Simulation summary

Within r²SCAN, an O vacancy with added N near the interface of La-doped HfO2/SiO2 on Si(001) (0.2 Å into the amorphous HfO2 from interface 2, the first interface of SiO2 with HfO2) (remark: one site in one model; includes a wider rearrangement of the stack; a lower structure may be missing; not checked against measurements) is found to have a reaction energy ΔE for passivation with a reservoir of N2 molecules (Fermi level in the middle of the silicon band gap, negative when exothermic) of 0.30 eV and a ΔE_rxn for passivation (NH3 in, 3/2 H2 out, EF at Si midgap, neg. = exothermic) of 1.29 eV.
Within r²SCAN, an N-decorated O vacancy near the Al2O3 interface on the As-terminated In0.5Ga0.5As(001) surface (1.0 Å into the amorphous Al2O3 from interface 1, the upper As-terminated (001) face of In0.5Ga0.5As against Al2O3) (remark: one site in one model; includes a wider rearrangement of the stack; not checked against measurements) is found to have an E_pass (vs. N2 molecules, EF at In0.5Ga0.5As midgap, exothermic if negative) of -1.28 eV and a defect passivation reaction energy from NH3 evolving 3/2 H2, exothermic negative, EF at midgap of In0.5Ga0.5As of -0.29 eV.